Simulation summary

formula & symmetry & system & method & remark & isotropic ¹¹B hyperfine coupling a [MHz] & axial ¹¹B hyperfine coupling b (A∥ = a + 2b) [MHz] & quadrupole coupling eQVzz/h of ¹¹B [MHz] & net spin on the atom (in its Voronoi cell) [electrons] \\
\hline
BN & F-43m & vacancy of B, charge -2, spin 1/2, about C3v symmetry, nucleus: B with 4 N at 1.48 to 1.61 Å, 4.02 Å from the atom with the most spin, mean of 3 alike & PBEsol on HSE06 geometries & not a gapped ground state in this method & -1.14 & 0.88 & -1.17 & 0.003 \\